compound, symmetry, system, functional, remark, mh* (harmonic average over directions) [mₑ]
tetragonal ordered Ba0.5Sr0.5O2, "P4/mmm, No. 123", "superlattice, 1/1 stacking", PBE+D3, -, 2.786
orthorhombic ordered Cd0.5Zn0.5S0.75Te0.25, "Pmm2, No. 25", -, GGA-PBE, doubtful, 0.517